AgAu (P4/mmm) | DFT-PBEsol | density: 15.12 g/cm³ | mean distance to the nearest neighbour: 2.850 Å | mean distance from Au to its 12 nearest neighbours: 2.872 Å | mean distance from Ag to its 12 nearest neighbours: 2.872 Å